Calculated properties

formula; theory; grafting energy E_graft [eV per site]
Cl/Si(111) at −1% strain; GGA-PBEsol; -0.595